Calculated properties

Q: What does r²SCAN+U give for CuAu2F8 [P21/c, monoclinic]?
A: The ΔEf is -1.4 eV atom⁻¹.

Q: What does DFT (r2SCAN) give for RbZn(HSeO3)2Br [P2/c]?
A: The ΔEf is -1.2 eV atom⁻¹.